According to LAK on r2SCAN geometries, an O atom (bonded to 2 In and 2 Zn; 3.37 Å from the defect) at an O vacancy holding two H (charge 0; as one H on metal and a hydroxyl; the missing O was bonded to 2 In and 1 Ga; nearest metals Ga at 1.9 Å, In at 2.3 Å, In at 2.5 Å, Zn at 3.2 Å and Zn at 3.8 Å) in amorphous In-Ga-Zn oxide (In:Ga:Zn = 5:1:6) (remark: such values missed their lab check; a learned potential made the glass; it may ionize in a larger cell) has a ¹⁷O quadrupole coupling C_Q (eQV_zz/h) of 4.38 MHz.

At the optB88-vdW//rev-vdW-DF2 level, the reaction Pt(cyclo[C(CH2)CHCHCHCH])* → Pt* + cyclo[C(CH2)CHCHCHCH]* on Pt(111) (remark: the same calculation in rev-vdW-DF2 missed its lab check; an adsorbate's ring lies on the surface, and has nearly left its metal) shows an intrinsic activation energy of the surface step, from the adsorbed reactant of 0.43 eV.

According to LAK on r2SCAN geometries, a Zn atom (neighbours O at 1.85, 1.90 and 1.92 Å; nearest metal Zn at 3.07 Å; 2.31 Å from the defect) at an O vacancy (charge +2; the missing O was bonded to 1 Ga and 3 Zn; nearest metals Zn at 2.3 Å, Zn at 2.5 Å, Zn at 2.6 Å, Ga at 2.8 Å and Zn at 3.2 Å) in a-In–Ga–Zn–O with cation ratio In:Ga:Zn = 1:3:6 (remark: such values missed their lab check; a learned potential made the glass; includes a lasting rearrangement of the glass) has a ⁶⁷Zn quadrupole coupling C_Q (eQV_zz/h) of 56.0 MHz and an electric-field-gradient (EFG) asymmetry η of 0.11.

According to TASK on r2SCAN geometries, InGaZnO4 (R3m) doped with scandium to 7.7×10²⁰ atoms/cm³ (6.25% of the gallium sites) (crystal with Ga and Zn in separate layers, periodic array of neutral dopants, at the undoped r2SCAN lattice, no spin-orbit coupling) (remark: not checked against measurements) has a dopant-induced VB edge shift (host-core reference) of 0.001 eV, a fraction of spectral weight preserved at the valence band edge of 99 %, a VBM weight on Sc of 0.1 %, a ΔE_C on doping (host-core aligned) of 0.078 eV, a band-unfolding weight of the CBM state of 98 % and a percentage contribution of scandium to the conduction band minimum (CBM) of 0.4 %.

According to r2SCAN+rVV10, bare Rh(100) following fluorine adsorption, 0.9 × 10¹⁴ cm⁻² F added (1.15 nm² cell) (remark: its electronic state is in doubt; this method missed its lab check on level shifts) has a WF of 5.39 eV and a work-function difference, modified minus unmodified surface of 0.18 eV.

According to PBEsol on HSE06 geometries, a Mo substitutional on Al (Mo_{Al}) in α-Al2O3 [R-3c, no. 167] (charge +1, spin 1, about C1 symmetry, nucleus: Al with 6 O at 1.85 to 1.98 Å, 3.55 Å from the atom with the most spin, mean of 2 alike) (remark: the isotropic part lacks core polarization) has an isotropic hyperfine parameter a for ²⁷Al of 7.05 MHz and a ²⁷Al dipolar hyperfine coupling b (A_∥ = a_iso + 2b) of 0.77 MHz.

At the rev-vdW-DF2 level, CH3 adsorbed on Ru/Si-terminated CsCl-type RuSi(110) precovered with 6.2 CO per nm² (0.97 nm² cell) (remark: the surface itself rearranges) shows a shortest C-Si distance (adsorbate C, surface Si) of 1.90 Å and an intramolecular C–H bond length of the adsorbed species of 1.10 Å.

At the transition-state theory on RPBE//r2SCAN+rVV10 level, the etch step (*N)GeF3 + HF(g) → *NH + GeF4(g) (HF breaking the last Ge-N back bond; once the site has reacted with 2 HF; Ge in place of the reacting Si atom; the site also has a dative bond to *NH; the site also has a dative bond to *NH2) on β-Si3N4(0001) surface with 6.0 NH2 groups and 6.0 NH groups per nm² (1.50 nm² cell) (remark: r2SCAN+rVV10 missed its lab check on barriers; a higher saddle may lie on the way; other bonds change too; the reference surface relaxed to a lower form) shows a log10 of the elementary-step rate per free surface site in s⁻¹ from the gas at p = 1 Torr and T = 25 °C of -15.0, a log10 of the elementary-step rate per free surface site in s⁻¹ from the gas at p = 1 Torr and T = 250 °C of -7.0, a log10 of the elementary-step rate per free surface site in s⁻¹ from the gas at p = 1 Torr and T = 600 °C of -2.6, a decadic logarithm of the barrier-crossing rate constant in s⁻¹ from the adsorbed state at 25 °C of -10.2, a decadic logarithm of the barrier-crossing rate constant in s⁻¹ from the adsorbed state at 250 °C of 0.1 and a decadic logarithm of the barrier-crossing rate constant in s⁻¹ from the adsorbed state at 600 °C of 5.7.